YNiSe [Amm2] / GGA-PBEsol / N(E) within ~0.4 eV of EF: 0.503 states/eV per atom / G_VRH: 62.67 GPa / E_Hill: 159.3 GPa / frequency of the highest optical mode at Γ in the computed cell: 283.4 cm⁻¹ / Voigt-Reuss-Hill Poisson ratio ν_VRH: 0.271 / speed of sound (longitudinal, polycrystalline): 5.278 km s⁻¹
CoRhSi4 [P4/mmm] / LDA / N(E) within ~0.4 eV of EF: 0.281 states/eV per atom
ReTiMo2Te8 [Pmm2] / GGA-PBEsol / N(E) within ~0.4 eV of EF: 0.575 states/eV per atom / largest on-site spin moment: 0.000 Bohr magnetons
RuNiBaGe2 [F222] / r²SCAN+rVV10 / N(E) within ~0.4 eV of EF: 0.346 states/eV per atom
MnP-type IrSi [Pnma] / HSEsol+SOC / N(E) within ~0.4 eV of EF: 0.229 states/eV per atom
YCuAg3Zn2 [Fmm2] / GGA-PBEsol / N(E) within ~0.4 eV of EF: 0.423 states/eV per atom / G_VRH: 28.42 GPa / E_Hill: 78.22 GPa / frequency of the highest optical mode at Γ in the computed cell: 227.0 cm⁻¹ / mixing enthalpy with respect to I4/mmm YCu4Zn2 and I4/mmm YAg4Zn2: 14.61 meV per atom / Voigt-Reuss-Hill Poisson ratio ν_VRH: 0.376
Zn6AuAg2Hf3 [Immm] / GGA-PBEsol / N(E) within ~0.4 eV of EF: 0.416 states/eV per atom / G_VRH: 37.73 GPa / E_Hill: 103.0 GPa / frequency of the highest optical mode at Γ in the computed cell: 205.1 cm⁻¹ / mixing enthalpy with respect to Fm-3m HfAgZn2 and Fm-3m HfAuZn2: -0.893 meV per atom / Voigt-Reuss-Hill Poisson ratio ν_VRH: 0.366
W3RuO8 [Immm] / SG4 / N(E) within ~0.4 eV of EF: 0.414 states/eV per atom
Cu4Sr3BaSb4 [C2/m] / r²SCAN / N(E) within ~0.4 eV of EF: 0.162 states/eV per atom / frequency of the highest optical mode at Γ in the computed cell: 182.0 cm⁻¹ / mixing enthalpy with respect to P63/mmc BaCuSb and P63/mmc SrCuSb: 4.909 meV per atom
Pt7PdSi4 [I-42m] / WC / N(E) within ~0.4 eV of EF: 0.290 states/eV per atom
PtCoCa8 [Fm-3m] / LDA / N(E) within ~0.4 eV of EF: 0.739 states/eV per atom
Pt2Sr2Si5Ge [Amm2] / HSE / N(E) within ~0.4 eV of EF: 0.254 states/eV per atom / mixing enthalpy with respect to I4mm SrPtGe3 and I4mm SrPtSi3: 0.661 meV per atom